Calculated properties

CdI2-type magnesium iodide was studied in HSE06@PBE, where its calculated electronic band gap equals 4.44 eV.
Within HSEsol, RbVCrO6 (rubidium vanadium chromium oxide) in Imma is found to have a calculated electronic band gap of 1.53 eV.
NbWFe2Ga4Ge4 in I-42m was studied in DFT (PBE) (remark: not the ground state), where its calculated electronic band gap equals 0.00 eV.
Within r2SCANh, MgHg3Se4 (magnesium mercury selenide) in Pm is found to have a calculated electronic band gap of 0.65 eV.
HfSnS3Se in Cm was studied in rev-vdW-DF2, where its calculated electronic band gap equals 0.00 eV.
Ta2NbVO10 in Pm (+1.5% uniaxial strain along [001]) was studied in HSEsol, where its calculated electronic band gap equals 2.91 eV.
skutterudite iridium triantimonide (uniaxial strain ε = -2.4% along [111]) was studied in HSE06 hybrid DFT, where its calculated electronic band gap equals 0.70 eV.
Within GW (G0W0@PBE), ZrPtSi (zirconium platinum silicide) in F-43m (constrained to the TiPtSi lattice) is found to have a calculated electronic band gap of 1.91 eV.